Calculated properties

AsIn₂P [No. 115] by PBE (remark: without LO-TO splitting) → highest optical phonon frequency at Γ 284 cm^-1